[Ga(OH)$_4$]- in aqueous media, singlet tetrahedral complex by ωB97M-V/SMD//B3LYP-D4 with no outer waters -> Wiberg bond index (WBI) between Ga and the hydroxo ligand 0.64